Simulation summary

## YAuAgIn (F-43m)
PBEsol results
mean atomic volume: 20.3 Å3/atom

## KLiNb2O6 (R3m)
r²SCAN results
mass density: 4.270 g/cc
average nearest-neighbor distance: 1.978 angstrom
unit-cell edge length a: 5.604 angstrom
c-axis length: 14.06 angstrom
average of the 3 shortest interatomic distances from the Li site: 2.035 angstrom